Calculated properties

Q: What does r²SCAN+rVV10 with HSE06 band edges give for P-3m1 Mg3Sb2(10-11) on Pnma SnSe(100)?
A: The valence band offset Ev(Mg3Sb2) − Ev(SnSe) is 0.891 eV and the conduction band offset Ec(Mg3Sb2) − Ec(SnSe) is 0.426 eV.

Q: What does r²SCAN+rVV10 with HSE06 band edges give for rhombohedral CaCO3(10-14) on top of trigonal SnS2(0001)?
A: The valence band offset Ev(CaCO3) − Ev(SnS2) is 0.157 eV and the conduction band offset Ec(CaCO3) − Ec(SnS2) is 5.01 eV.

Task: estimate the r²SCAN+rVV10 with HSE06 band edges result for orthorhombic Rb2S3(010) on top of orthorhombic Ba2ZnSb2(011).
Answer: valence band offset Ev(Rb2S3) − Ev(Ba2ZnSb2) -2.01 eV and conduction band offset Ec(Rb2S3) − Ec(Ba2ZnSb2) -0.235 eV

Task: estimate the r²SCAN+rVV10 with HSE06 band edges result for tetragonal ZrGeO4(001) on top of tetragonal Zr3GeO8(001).
Answer: valence band offset Ev(ZrGeO4) − Ev(Zr3GeO8) -0.0953 eV and conduction band offset Ec(ZrGeO4) − Ec(Zr3GeO8) 0.0116 eV